First-principles data

Crystal	Symmetry	Method	Result
C10H8N4O2	P21/c	hybrid DFT (HSE06)	theoretical band-gap energy 2.29 eV
SrY2Au2	#127	DFT (r2SCAN)	mean atomic volume 27.1 Å^3/atom